{"formula": "trigonal Br2Cr", "sg": "P-3m1", "case": "pressurized to 3 GPa", "xc": "LDA", "remark": "doubtful", "enthalpy difference with respect to the C2/m structure [meV per atom]": -0.480}
{"formula": "Se", "sg": "Pmc21", "case": "at 4.5 GPa", "xc": "r2SCAN", "remark": "doubtful: it includes the strain energy of another functional's geometry", "enthalpy difference with respect to the C2/m structure [meV per atom]": 8.66}